Computed values

VSc2Na2O6 [C2/m, No. 12]; r²SCAN+U shifted to the HSE06 gap; refractive index (589 nm, 27° from c): 1.81; refractive index along the b axis at 589 nm: 1.98; real part of the refractive index at 589 nm with the electric field 10° off the a axis: 2.05
Sr2Ca3As4 [P21/c]; r²SCAN+rVV10 shifted to the HSE06 gap; refractive index (589 nm, 49° from c): 3.09; refractive index along the b axis at 589 nm: 3.23; real part of the refractive index at 589 nm with the electric field 26° off the a axis: 3.26
yttrium oxyselenide [P-3m1, No. 164]; r²SCAN shifted to the HSE06 gap; ordinary refractive index at 589 nm: 2.29; RI at 589 nm (along c): 2.33
C9H7BrCuN3O2 [P-1, No. 2]; r²SCAN+rVV10 shifted to the HSE06 gap; real part of the refractive index at 589 nm with the electric field 31° off the a axis: 1.71; index of refraction at 589 nm along a principal axis tilted 35° from b: 1.98; refractive index (589 nm, 37° from c): 2.40
EuCsAsS3 [P21/c, No. 14]; r²SCAN+rVV10 shifted to the HSE06 gap; RI at 589 nm (almost normal to the bc plane): 2.43; refractive index (589 nm, 7° from c): 2.74; refractive index along the b axis at 589 nm: 2.84
NaZn2InTe4 [I-42m]; r²SCAN+rVV10 shifted to the HSE06 gap; ordinary refractive index at 589 nm: 3.03; RI at 589 nm (along c): 3.10
CeRa2O4 [Pbam, No. 55]; r²SCAN shifted to the HSE06 gap; n (E ∥ a, λ = 589 nm): 2.01; refractive index along the b axis at 589 nm: 2.05; RI at 589 nm (along c): 2.08
zinc metagermanate [Pmma, No. 51]; r²SCAN shifted to the HSE06 gap; n (E ∥ a, λ = 589 nm): 1.83; refractive index along the b axis at 589 nm: 1.89; RI at 589 nm (along c): 1.85
TiFe4Bi4SrO15 [Cm, No. 8]; r²SCAN+U shifted to the HSE06 gap; refractive index (589 nm, 34° from c): 2.28; refractive index along the b axis at 589 nm: 2.36; real part of the refractive index at 589 nm with the electric field 37° off the a axis: 2.42
SmNd2Cs3S6 [C2/m, No. 12]; r²SCAN+rVV10 shifted to the HSE06 gap; refractive index at 589 nm normal to the ab plane: 2.22; refractive index along the b axis at 589 nm: 2.32; n (E ∥ a, λ = 589 nm): 2.32
K2AuI5O15 [Cmc21, No. 36]; r²SCAN shifted to the HSE06 gap; n (E ∥ a, λ = 589 nm): 2.19; refractive index along the b axis at 589 nm: 2.08; RI at 589 nm (along c): 1.94
PuLaKBr6 [P-31c, No. 163]; r²SCAN+rVV10 shifted to the HSE06 gap; ordinary refractive index at 589 nm: 1.92; RI at 589 nm (along c): 1.79
VO2F [P1]; r²SCAN shifted to the HSE06 gap; index of refraction at 589 nm along a principal axis tilted 30° from b: 2.20; real part of the refractive index at 589 nm with the electric field 16° off the a axis: 2.27; refractive index (589 nm, 25° from c): 2.56
C18H10Cl2O2S2 [P-1]; r²SCAN+rVV10 shifted to the HSE06 gap; real part of the refractive index at 589 nm with the electric field 41° off the a axis: 2.52; refractive index (589 nm, 47° from c): 1.87; index of refraction at 589 nm along a principal axis tilted 34° from b: 2.21
BiAgOSe [Pca21, No. 29]; r²SCAN shifted to the HSE06 gap with spin–orbit coupling; n (E ∥ a, λ = 589 nm): 4.25; refractive index along the b axis at 589 nm: 4.18; RI at 589 nm (along c): 4.35
ZrTb3Na3S8 [R-3m, No. 166]; r²SCAN shifted to the HSE06 gap; ordinary refractive index at 589 nm: 2.52; RI at 589 nm (along c): 2.28
CdDy2Ge4O12 [P-1, No. 2]; r²SCAN shifted to the HSE06 gap; real part of the refractive index at 589 nm with the electric field 34° off the a axis: 1.77; refractive index (589 nm, 15° from c): 1.80; index of refraction at 589 nm along a principal axis tilted 48° from b: 1.81
C14H26N4O8S [P1, No. 1]; r²SCAN+rVV10 shifted to the HSE06 gap; refractive index (589 nm, 38° from c): 1.56; real part of the refractive index at 589 nm with the electric field 15° off the a axis: 1.60; index of refraction at 589 nm along a principal axis tilted 26° from b: 1.61
MoInZnO4 [Imma, No. 74]; r²SCAN+U shifted to the HSE06 gap; n (E ∥ a, λ = 589 nm): 2.20; refractive index along the b axis at 589 nm: 2.24; RI at 589 nm (along c): 2.19
C6H18Cl4N2Pd [P-1, No. 2]; r²SCAN+rVV10 shifted to the HSE06 gap; refractive index n for 589 nm light polarised almost normal to the a–b plane: 1.79; real part of the refractive index at 589 nm with the electric field 27° off the a axis: 1.98; index of refraction at 589 nm along a principal axis tilted 27° from b: 2.09
CdMgCaF6 [P42nm, No. 102]; r²SCAN shifted to the HSE06 gap; ordinary refractive index at 589 nm: 1.44; RI at 589 nm (along c): 1.46
Na3AsO3S [R3c]; r²SCAN shifted to the HSE06 gap; ordinary refractive index at 589 nm: 1.72; RI at 589 nm (along c): 1.84
MgBaS2 [P4/nmm, No. 129]; r²SCAN+rVV10 shifted to the HSE06 gap; ordinary refractive index at 589 nm: 2.21; RI at 589 nm (along c): 2.24
CrCs2Se2S [C2/c, No. 15]; r²SCAN+rVV10 shifted to the HSE06 gap; real part of the refractive index at 589 nm with the electric field 30° off the a axis: 2.53; refractive index along the b axis at 589 nm: 2.67; refractive index (589 nm, 36° from c): 2.94
Pb2BaO2Te [P21/m, No. 11]; r²SCAN+rVV10 shifted to the HSE06 gap; refractive index along the b axis at 589 nm: 2.79; RI at 589 nm (almost normal to the bc plane): 3.01; refractive index (589 nm, 3° from c): 3.32
K2SrPa2O7 [I4/mmm]; r²SCAN shifted to the HSE06 gap; ordinary refractive index at 589 nm: 1.84; RI at 589 nm (along c): 1.90
RbNaTcCl6 [P-31c]; r²SCAN+rVV10 shifted to the HSE06 gap; ordinary refractive index at 589 nm: 1.81; RI at 589 nm (along c): 1.80
CeSrNa2S4 [P2/m, No. 10]; r²SCAN shifted to the HSE06 gap; real part of the refractive index at 589 nm with the electric field 44° off the a axis: 2.29; refractive index along the b axis at 589 nm: 2.52; refractive index (589 nm, 24° from c): 2.59
Bi3O4Cl [C2/c, No. 15]; r²SCAN shifted to the HSE06 gap; RI at 589 nm (almost normal to the bc plane): 2.28; refractive index along the b axis at 589 nm: 2.29; refractive index (589 nm, 4° from c): 2.31
heptascandium decachloride [C2/m, No. 12]; r²SCAN shifted to the HSE06 gap; real part of the refractive index at 589 nm with the electric field 44° off the a axis: 2.54; refractive index (589 nm, 45° from c): 2.20; index of refraction at 589 nm along a principal axis tilted 7° from b: 2.61
C7H7IO [Pca21, No. 29]; r²SCAN+rVV10 shifted to the HSE06 gap; n (E ∥ a, λ = 589 nm): 1.85; refractive index along the b axis at 589 nm: 1.66; RI at 589 nm (along c): 2.02
Ba2BiV2O11P [P21/c, No. 14]; r²SCAN shifted to the HSE06 gap; refractive index along the b axis at 589 nm: 1.97; RI at 589 nm (along c): 2.03; refractive index along a* (λ = 589 nm): 2.07